Simulation summary

Crystal, Space group, Case, expt., Method, Ionization energy [eV]
(111)-oriented Ba2Ta6O15(TeO3)2 surface, C2/m, "terminated by O over O, Te, O, Ba and O, from the bulk band edges", -, r²SCAN, 7.42
(10-10)-oriented ATO-type AlPO4 surface, -, "terminated by O (out of 4 O) over AlPO, O, 3 O (out of 4 O) and AlPO3, from the bulk band edges", -, HSE06, 11.36
(10-10)-oriented La3AgSnS7 surface, P6_3, "terminated by S over S and La, from the bulk band edges", -, r²SCAN, 5.96
(110)-oriented NaCl-type BaO surface, -, "terminated by BaO over BaO, from the bulk band edges", BaO (Fm-3m): ionisation energy = 5 eV (photoemission threshold), r²SCAN, 3.21
Ag3SbF12, P-1, "(001) surface, ending in half a plane of F over F and 2 F, from the bulk band edges", -, HSE06, 10.08
(101)-oriented Cs2PdH4 surface, P4_2/mnm, "terminated by Cs over 2 H, from the bulk band edges", -, r²SCAN+rVV10, 4.07
(100)-oriented Ca4SiN4 surface, P2_1/c, "terminated by Ca over N, from the bulk band edges", -, r²SCAN, 2.76
Ag3TaTe4, P-43m, "(100) surface, ending in half a plane of Ag over 2 Te, from the bulk band edges", -, HSE06, 4.66
(10-11)-oriented Sr3NiPtO6 surface, R-3c, "terminated by Sr over O, from the bulk band edges", -, r²SCAN+U, 3.85
(102)-oriented Ba4Zr3O10 surface, I4/mmm, "terminated by ZrO2 over BaO, BaO, ZrO2 and BaO, from the bulk band edges", -, r²SCAN, 4.68
Sr3SiO5, P4/ncc, "(101) surface, ending in half a plane of O over O, from the bulk band edges", -, HSE06, 5.78
(102)-oriented CdIn2SiAs4 surface, I-42m, "terminated by As over CdIn2SiAs2, from the bulk band edges", -, r²SCAN+rVV10, 5.25